crystal, space group, functional, spectral extent of optical hyperbolicity [eV], average imaginary part of the interband relative permittivity (800–2500 nm)
Sc2Pt7Al12, "P-6, no. 174", DFT (r2SCAN), 0.00, 53
AgZn, "Cmmm, no. 65", DFT (r2SCAN), 0.00, 7.7
La3Pt8Ga3, "C2/m, no. 12", DFT (r2SCAN), 0.00, 44
Hf3Zr3CoAs2, P-62m, DFT (r2SCAN), 0.00, 31
BaCaSn3, "Cmcm, no. 63", DFT (r2SCAN), 0.09, 18
Hf6AlSn, P4/mmm, DFT (r2SCAN), 0.00, 48
Ba2Zn4In3Ga, P-4m2, DFT (r2SCAN), 0.00, 24
LaIrPtAl5, "Imm2, no. 44", DFT (r2SCAN), 0.00, 32
Rb3Y2HfS6, "C2/m, no. 12", r2SCAN+rVV10, 0.37, 0.23
Y3Mg3Rh2Ga, "P-62m, no. 189", DFT (r2SCAN), 0.00, 36
YIrAl2, "Cmcm, no. 63", DFT (r2SCAN), 0.00, 27
Mg2Al, Cmcm, DFT (r2SCAN), 0.00, 60
LuCo3B2, "P6/mmm, no. 191", DFT (r2SCAN), 0.00, 35
Sc2Mg2PtCuZn2, "P-4m2, no. 115", DFT (r2SCAN), 0.00, 38
Nd2Ir7, "R-3m, no. 166", DFT (r2SCAN), 0.00, 62
Ba3Au2, "P-3m1, no. 164", DFT (r2SCAN), 0.00, 27
Sr3AgGa, "Cmcm, no. 63", r2SCAN+rVV10, 0.00, 27
Mg6NiPd5, "Cmmm, no. 65", DFT (r2SCAN), 0.00, 23
TaSeBr, "C2/m, no. 12", r2SCAN+rVV10, 0.58, 7.8
LaCuSbO, P4/nmm, DFT (r2SCAN), 0.67, 7.3
LaPd2Zn2, "C2/m, no. 12", DFT (r2SCAN), 0.00, 37
AgInSn, "Cm, no. 8", DFT (r2SCAN), 0.00, 69
Ca6RhAg2, "P-62m, no. 189", DFT (r2SCAN), 0.00, 39
V12CoSi3, "Pmmm, no. 47", DFT (r2SCAN), 0.00, 63
BaIrPdIn2, "P4/nmm, no. 129", DFT (r2SCAN), 0.00, 31
Ca2NiPd3Sn4, P-4m2, DFT (r2SCAN), 0.00, 38
La3Y2Mg, P4/mmm, DFT (r2SCAN), 0.00, 40
Y5Ru2Au, I4/mcm, DFT (r2SCAN), 0.00, 40
Mg5In2Sn, Immm, DFT (r2SCAN), 0.00, 48
Sr2GaGe3, Cm, DFT (r2SCAN), 0.00, 9.1
ordered Hf2Sn0.5Ge0.5N, "P-6m2, no. 187", DFT (r2SCAN), 0.00, 33
La3IrPd, "C2/m, no. 12", DFT (r2SCAN), 0.00, 34